pristine copper (111) substrate, surface Cu atom (bonded to 9 Cu, and to I of the adsorbate; level with the adsorbate-free surface's top heavy atom; one of 8 alike) beside reacted GaI3 (split into GaI (on Cu) and 2 × I (on Cu)), coverage 1.14 per nm² / PBEsol ΔSCF on r²SCAN+rVV10 geometries (remark: its lab check passed, but had no case like this; other products may be lower) / core-level Cu 2p3/2 binding energy (from the Fermi level, calibrated to one measured line) 932.70 eV / core-level Cu 2p3/2 binding-energy shift (relative to the substrate's own line) -0.11 eV
bare Cu₂O (111) substrate, surface Cu atom (bonded to O, and to Cl of the adsorbate; 0.6 Å below the adsorbate-free surface's top heavy atom) beside intact adsorbed SiMe3Cl, coverage 0.81 per nm² / PBEsol ΔSCF on r²SCAN+rVV10 geometries (remark: its lab check passed, but had no case like this; another termination may be more stable; the surface is metastable, as it has a lower form; includes a rearrangement of the slab; its calibration, in a metal, may not carry over; at best metastable, as a reacted form is lower; less sure for a transition metal in a compound) / core-level Cu 2p3/2 binding energy (from the vacuum level of the adsorbate-free surface, calibrated to one measured line) 937.73 eV